Simulation summary

1. anti-CdI2-type tantalum hemicarbide: r2SCAN meta-GGA F_vib(50 K) 59 meV/atom, F_vib(100 K) 57 meV/atom, F_vib(200 K) 45 meV/atom, F_vib(298 K) 24 meV/atom, F_vib(600 K) -76 meV/atom, F_vib(1000 K) -265 meV/atom
2. Fe3CaO5 (#63): r2SCAN+U F_vib(50 K) 61 meV/atom, F_vib(100 K) 60 meV/atom, F_vib(200 K) 51 meV/atom, F_vib(298 K) 36 meV/atom, F_vib(600 K) -51 meV/atom, F_vib(1000 K) -222 meV/atom
3. Ba2NiN2 (I4/mmm): r2SCAN meta-GGA F_vib(50 K) 41 meV/atom, F_vib(100 K) 37 meV/atom, F_vib(200 K) 17 meV/atom, F_vib(298 K) -12 meV/atom, F_vib(600 K) -142 meV/atom, F_vib(1000 K) -373 meV/atom
4. Ru2SrBa3O9 (#164): r2SCAN meta-GGA F_vib(50 K) 54 meV/atom, F_vib(100 K) 51 meV/atom, F_vib(200 K) 37 meV/atom, F_vib(298 K) 15 meV/atom, F_vib(600 K) -91 meV/atom, F_vib(1000 K) -289 meV/atom
5. kotoite-type nickel orthoborate: r2SCAN+U F_vib(50 K) 94 meV/atom, F_vib(100 K) 93 meV/atom, F_vib(200 K) 88 meV/atom, F_vib(298 K) 76 meV/atom, F_vib(600 K) 9 meV/atom, F_vib(1000 K) -132 meV/atom
6. Rb2Pt3S4 (Fmmm): r2SCAN+rVV10 F_vib(50 K) 31 meV/atom, F_vib(100 K) 25 meV/atom, F_vib(200 K) 2 meV/atom, F_vib(298 K) -31 meV/atom, F_vib(600 K) -176 meV/atom, F_vib(1000 K) -427 meV/atom
7. PbFCl-type barium hydride bromide: r2SCAN+rVV10 F_vib(50 K) 59 meV/atom, F_vib(100 K) 54 meV/atom, F_vib(200 K) 33 meV/atom, F_vib(298 K) 3 meV/atom, F_vib(600 K) -123 meV/atom, F_vib(1000 K) -346 meV/atom
8. YTeO4F (#12): r2SCAN meta-GGA F_vib(50 K) 62 meV/atom, F_vib(100 K) 59 meV/atom, F_vib(200 K) 47 meV/atom, F_vib(298 K) 26 meV/atom, F_vib(600 K) -76 meV/atom, F_vib(1000 K) -265 meV/atom
9. copper phosphate (#2): r2SCAN meta-GGA F_vib(50 K) 86 meV/atom, F_vib(100 K) 84 meV/atom, F_vib(200 K) 76 meV/atom, F_vib(298 K) 62 meV/atom, F_vib(600 K) -15 meV/atom, F_vib(1000 K) -169 meV/atom
10. Fe5Ni2 (I4/mmm): r2SCAN meta-GGA F_vib(50 K) 39 meV/atom, F_vib(100 K) 37 meV/atom, F_vib(200 K) 23 meV/atom, F_vib(298 K) 0.0 meV/atom, F_vib(600 K) -115 meV/atom, F_vib(1000 K) -325 meV/atom
11. Mg15Si (#187): r2SCAN meta-GGA F_vib(50 K) 33 meV/atom, F_vib(100 K) 30 meV/atom, F_vib(200 K) 14 meV/atom, F_vib(298 K) -13 meV/atom, F_vib(600 K) -138 meV/atom, F_vib(1000 K) -364 meV/atom
12. PtBa (#194): r2SCAN meta-GGA F_vib(50 K) 12 meV/atom, F_vib(100 K) 3 meV/atom, F_vib(200 K) -33 meV/atom, F_vib(298 K) -80 meV/atom, F_vib(600 K) -271 meV/atom, F_vib(1000 K) -583 meV/atom
13. Na2Mn(SO4)2·2H2O (P21/c): r2SCAN+U F_vib(50 K) 132 meV/atom, F_vib(100 K) 130 meV/atom, F_vib(200 K) 121 meV/atom, F_vib(298 K) 107 meV/atom, F_vib(600 K) 33 meV/atom, F_vib(1000 K) -112 meV/atom
14. TiNaKO3 (#15): r2SCAN meta-GGA F_vib(50 K) 60 meV/atom, F_vib(100 K) 58 meV/atom, F_vib(200 K) 46 meV/atom, F_vib(298 K) 27 meV/atom, F_vib(600 K) -69 meV/atom, F_vib(1000 K) -253 meV/atom
15. LuAlO3 (Pnma): r2SCAN meta-GGA F_vib(50 K) 75 meV/atom, F_vib(100 K) 73 meV/atom, F_vib(200 K) 66 meV/atom, F_vib(298 K) 53 meV/atom, F_vib(600 K) -23 meV/atom, F_vib(1000 K) -178 meV/atom
16. Ti(SeO3)2 (P21/c): r2SCAN meta-GGA F_vib(50 K) 69 meV/atom, F_vib(100 K) 67 meV/atom, F_vib(200 K) 56 meV/atom, F_vib(298 K) 38 meV/atom, F_vib(600 K) -53 meV/atom, F_vib(1000 K) -229 meV/atom